DFT results

## Ga9SnBi2 (P4/mmm, #123)
PET-OMat-S (machine-learned potential) results
remark: doubtful: it relaxed to a cell whose proportions differ from the given one's by over 8%
compression modulus: 42 GPa

## BaMg2Cd3 (P4/mmm, #123)
GGA-PBEsol results
compression modulus: 37 GPa

## Ti2NbMo3 (R-3m)
r²SCAN results
compression modulus: 188 GPa

## FePdNi (Ama2, #40)
EAM (force field) results
remark: doubtful: it relaxed to a cell whose proportions differ from the given one's by over 8%
compression modulus: 156 GPa

## RuAs4 (C222_1, #20)
SevenNet-l3i5 (machine-learned potential) results
compression modulus: 116 GPa

## HfNiGa2 (Cmcm, #63)
SevenNet-0 (machine-learned potential) results
compression modulus: 135 GPa

## NaMgSbI6 (P312, #149)
r²SCAN results
compression modulus: 16 GPa

## Sn2Pb3Se3Te2 (R-3m, #166)
PET-MAD-S 1.6 (machine-learned potential) results
compression modulus: 44 GPa

## PdInF6 (P2_1/c, #14)
PET-MAD-S 1.6 (machine-learned potential) results
compression modulus: 33 GPa

## Zr2PdS6 (P-1)
SevenNet-0+D3(BJ) (machine-learned potential) results
remark: doubtful: it relaxed to a cell whose proportions differ from the given one's by over 8%
compression modulus: 55 GPa

## Pd3Au (Cmmm, #65)
GGA-PBEsol results
compression modulus: 197 GPa

## HfLi4Zn (F-43m, #216)
PET-OMat-S (machine-learned potential) results
compression modulus: 38 GPa

## Na2ThAs2 (P-3m1, #164)
GGA-PBEsol results
compression modulus: 45 GPa

## Nb6MnAl (Pm-3, #200)
GGA-PBEsol results
compression modulus: 191 GPa

## KIrSe2 (R-3m, #166)
optB88-vdW results
compression modulus: 62 GPa

## Nb6Pt7 (R-3m, #166)
GGA-PBEsol results
compression modulus: 254 GPa

## Co3Ni4 (R3, #146)
PET-OMat-S (machine-learned potential) results
compression modulus: 178 GPa

## LaGe2BiO6 (R-3m)
PET-OMat-S (machine-learned potential) results
compression modulus: 62 GPa

## VAl4 (Im-3m, #229)
r²SCAN results
compression modulus: 79 GPa

## PZO (P2_1/m, #11)
PET-MAD-S 1.6+D3(BJ) (machine-learned potential) results
compression modulus: 104 GPa
expt.: PbZrO3 (orthorhombic (I), Pbam): bulk modulus = 154 GPa (Birch-Murnaghan fit with K' fixed at 4, high-pressure X-ray diffraction)

## RuCo6Ni (P4/mmm)
r²SCAN results
compression modulus: 209 GPa

## Zr3Ti2VNi2 (C2, #5)
PET-OMat-S (machine-learned potential) results
compression modulus: 113 GPa

## Hf3Ti2In3 (Immm, #71)
HSE results
compression modulus: 111 GPa

## C4H5BrIN3 (P-1, #2)
PET-MAD-S 1.6+D3(BJ) (machine-learned potential) results
compression modulus: 14 GPa